cubic Y2O3 (Ia-3), Al on Y's site next to Ge on Y's site, charge +1, C1 symmetry
functional: r²SCAN
mean separation of the defect's aluminum atom from 2 neighbouring oxygen atoms: 1.856 Å
net integrated spin magnetization: 0 μ_B